Calculated properties

- bare β-Si3N4(0001), reaction SiH2(NEt2)2 → SiH2(NEt2)* + NEt2* (dissociative adsorption), 1.50 nm² cell: RPBE//r2SCAN+rVV10 (remark: not checked against measurements; other bonds change too) reaction energy (from the separated reactants to the product) -2.68 eV
- reaction SiH3CH3* → CH3* + SiH3* on Si-terminated NiSi2(111) precovered with 5.2 CH3 per nm², cell cross-section 1.15 nm^2: r2SCAN+rVV10//rev-vdW-DF2 (remark: not checked against measurements) reaction energy (each species adsorbed separately) -0.57 eV
- the reaction SiH2Cl2* → SiHCl2* + H* on Ru/Si-terminated CsCl-type RuSi(110) precovered with 6.2 CO per nm², 0.97 nm² cell: optB88-vdW//rev-vdW-DF2 (remark: not checked against measurements) reaction energy (each species adsorbed separately) -0.31 eV
- the reaction Cu(Me-amd)* → Cu(CH3NC(CH3)NCH2)* + H* on Al/Cu-terminated η2-CuAl(001) (axes b < c < a), Me-amd: N,N'-dimethylacetamidinate: rev-vdW-DF2 (remark: this method puts whole depositions too far uphill) reaction energy (each species adsorbed separately) 0.00 eV
- reaction Zr(CH3O)(MeCp)(CH3)* → Zr(CH3O)(MeCp)* + CH3* on Si-terminated ZrSi2(021) (axes c < a < b): rev-vdW-DF2 (remark: this method puts whole depositions too far uphill) reaction energy (each species adsorbed separately) -1.06 eV
- hydroxylated α-Al2O3(0001), with 15.3 bridging OH per nm², reaction O-H* + (O)2Zr(C5H5)(NMe2)* → (O)3Zr(C5H5)* + HNMe2 (later ligand exchange; following O-H* + ZrCp(NMe2)3 → O-Zr(C5H5)(NMe2)2* + HNMe2 and then O-H* + O-Zr(C5H5)(NMe2)2* → (O)2Zr(C5H5)(NMe2)* + HNMe2; the grafted Zr is bonded to three O of the surface), 1.37 nm² cell: rev-vdW-DF2//r2SCAN+rVV10 (remark: not checked against measurements; the proton has already passed before the step; the starting fragment isn't quite the equation's) reaction energy (to the separated products) 1.05 eV, reaction energy (to the adsorbed products, before desorption) 0.66 eV, desorption energy of the gaseous product 0.39 eV
- the reaction MoF6* → MoF5* + F* on Si-terminated Mo5Si3(110): optB88-vdW//rev-vdW-DF2 (remark: this method puts whole depositions too far uphill) reaction energy (each species adsorbed separately) -1.34 eV
- clean Ge(100)-p(2×2) with buckled dimers, reaction MoO2Cl2 → MoO2Cl* + Cl* (dissociative adsorption), periodic surface cell, 1.28 nm²: RPBE//r2SCAN+rVV10 (remark: not checked against measurements; its electronic state is in doubt) reaction energy (from the separated reactants to the product) -0.71 eV
- dissociation step *CHCHCHCHCCH → *CHCHCHCH + *CHC on the (100) facet of HfN terminated by both Hf and N: rev-vdW-DF2 (remark: not checked against measurements) reaction energy (each species adsorbed separately) 0.65 eV
- splitting of chemisorbed CH3CH(CH2)CH3 into adsorbed CH3C(CH2)CH3 and a hydrogen adatom on Al-terminated Ni2Al3(10-11): optB88-vdW//rev-vdW-DF2 (remark: not checked against measurements) reaction energy (each species adsorbed separately) -0.22 eV
- the reaction SiH2I2* → SiHI2* + H* on Ni/Si-terminated NiSi(111) precovered with 1.9 acac per nm², 1.54 nm² cell, acac: acetylacetonate: r2SCAN+rVV10//rev-vdW-DF2 (remark: not checked against measurements) reaction energy (each species adsorbed separately) -1.26 eV
- reaction Al(CH3CH(CH2)CH3)2(N(CH3)2)* → Al(CH3CH(CH2)CH3)2* + N(CH3)2* on Al-terminated D023-ZrAl3(110): optB88-vdW//rev-vdW-DF2 (remark: this method puts whole depositions too far uphill) reaction energy (each species adsorbed separately) -0.25 eV
- the reaction Si2H6* → 2 SiH3* on Co/Si-terminated CoSi(100) precovered with 3.2 Me-amd per nm², 1.56 nm² cell, Me-amd: N,N'-dimethylacetamidinate: optB88-vdW//rev-vdW-DF2 (remark: not checked against measurements; it may split as it lands; the layer has a lower arrangement that the search missed) reaction energy (each species adsorbed separately) -0.92 eV
- hydroxylated wurtzite ZnO(0001), OH_br density = 5.6 nm⁻² (br = bridging), reaction OH* + tBuOH → OtBu* + H2O (surface group's replacement), periodic surface cell, 1.08 nm²: RPBE//r2SCAN+rVV10 (remark: not checked against measurements; the polar slab has an unscreened field; the product isn't quite the equation's) reaction energy (from the separated reactants to the separated products) 0.61 eV, reaction energy (from the separated reactants to the adsorbed products, before desorption) -0.10 eV, desorption energy of the gaseous product 0.71 eV
- amorphous SiO2 with a surface OH concentration of 4.1 × 10¹⁴ cm⁻², etch step (*O)2SiF2 + HCl(g) + NH3(g) → (*O)SiClF2 + *OH + NH3(g) (HCl breaking the Si-O back bond, with NH3 as the proton's relay; once the site has reacted with 1 HF), attack on the 1.61 Å bond of the Si with pre-reaction bonds to F (1.57, 1.58 Å) and O (1.60, 1.61 Å), in a cell of 1.45 nm²: HSE06-D3(BJ)//r2SCAN+rVV10 with a ωB97M-V cluster correction (remark: not checked against measurements; one patch of a glass that a learned potential made; one site of one small amorphous model; the product is barely a minimum; the surface is metastable, as it has a lower form) reaction energy (from the separated reactants to the adsorbed products, before desorption) -0.60 eV, desorption energy of the gaseous product 0.54 eV
- the reaction Si3H8* + F* → SiH3SiH2SiH2* + HF* on Si-terminated TaSi2(10-12) precovered with 15.7 F per nm², 1.53 nm² cell: rev-vdW-DF2 (remark: not checked against measurements; the surface itself rearranges; the layer rearranges into a lower form than its reference; an adsorbed state may be short-lived; it may split as it lands; the layer rearranges into a higher form than its reference, and a lower one may exist; the layer has a lower arrangement that the search missed; the search may have missed a lower arrangement of the layer; may include a further rebuilding of the surface) reaction energy (each species adsorbed separately) 1.53 eV
- the reaction Si2H6* → 2 SiH3* on Ru(0001) precovered with 5.9 Cl per nm², 1.02 nm² cell: RPBE//rev-vdW-DF2 (remark: not checked against measurements; an adsorbate has partly split; it may split as it lands) reaction energy (each species adsorbed separately) -0.91 eV
- dimer-reconstructed Si(100)-(2×1) surface with each dimer atom capped by one Cl, etch step (*Si)2(*SiCl)SnCl + Cl(g) → Sn-Cl-Si, with the radical bridging the two atoms whose bond has parted (Cl• breaking the Sn-Si back bond, from the Sn side; Sn in place of the reacting Si atom), 1.18 nm^2 surface supercell: r2SCAN+rVV10 (remark: not checked against measurements; other bonds change too; without the halogen atom's spin-orbit coupling) reaction energy (from the separated reactants to the product) -1.29 eV
- transfer of one hydrogen atom from CH2* to the surface, leaving CH*, on RhAl(110) (Al/Rh-terminated, 5.9 preadsorbed Al(CH3)/nm²), cell cross-section 1.01 nm^2: optB88-vdW//rev-vdW-DF2 (remark: not checked against measurements; an adsorbed state may be short-lived) reaction energy (each species adsorbed separately) 0.57 eV
- H-covered GaP(001)-2×2, reaction Ga(CH3)3(g) + H* → Ga(CH3)2* + CH4(g) (exchange with a surface group; the molecule's C atom bonds to the surface group's H atom, and the rest of the molecule stays on the surface) at a surface P atom, a single H on every dimer, surface cell of 1.18 nm²: r2SCAN+rVV10 (remark: not checked against measurements) reaction energy (from the separated reactants to the separated products) -0.99 eV, reaction energy (from the separated reactants to the separated products, at the best site found) -1.37 eV, reaction energy (from the separated reactants to the adsorbed products, before desorption) -1.20 eV
- splitting of surface-bound SiCl2CH3 into surface-bound SiClCH3 and one chlorine adatom on the silicon/titanium-terminated (131) face of C54 TiSi2 (a-axis shortest, c-axis longest): rev-vdW-DF2 (remark: not checked against measurements) reaction energy (each species adsorbed separately) -0.37 eV
- otherwise bare InN(10-10), reaction In(CH3)2* + H* → InCH3* + CH4(g) (elimination from an adsorbed fragment; the group's CH3 leaves with the other site's H) at two bonded surface atoms (In-H and N-In(CH3)2), periodic surface cell, 1.61 nm²: rev-vdW-DF2//r2SCAN+rVV10 (remark: not checked against measurements; the initial surface has a lower form; the surface rearranged as it relaxed) reaction energy (to the separated products) -0.23 eV, reaction energy (to the adsorbed products, before desorption) -0.42 eV
- unpassivated In0.5Ga0.5As(110) surface, etch step *AsH2 + *AsH → *As + AsH3(g) (AsH3 forming from AsH2 and a neighbouring AsH; once the site has reacted with 3 HCl), supercell cross-section 1.46 nm²: rev-vdW-DF2//r2SCAN+rVV10 (remark: not checked against measurements; other bonds change too; the alloy is an ordered stand-in; the initial surface may have a lower form; the product's form varies between like surfaces) reaction energy (to the separated products) 0.31 eV
- surface reaction SiI(a) → I(a) + Si(a) on Si-terminated HfSi(210), indexed with b < c < a: RPBE//rev-vdW-DF2 (remark: not checked against measurements) reaction energy (each species adsorbed separately) -0.41 eV